Computed values

* L21 DyAu₂In(110) surface, film thickness 4.9 Å: DFT-HSE06 magnetization M 1.28 Bohr magnetons per atom
* Ti<sub>6</sub>Al<sub>2</sub>C [Fm-3m]: rev-vdW-DF2 magnetization M 0.21 Bohr magnetons per atom